DFT results

pristine CoSi2(111) terminated by a complete Si–Co–Si triple layer, surface Co atom (bonded to 7 Si, and to Si of the adsorbate; 0.4 Å below the adsorbate-free surface's top heavy atom) beside reacted Si2Cl6 (split into Cl5Si2 (on Co) and Cl (on Co and Si)), coverage 0.91 per nm² by r2SCAN+rVV10 (remark: other products may be lower) -> shortest bond length Co-Si 2.22 Å, longest bond length Co-Si 2.51 Å, bond length Co-Si (to the adsorbate) 2.30 Å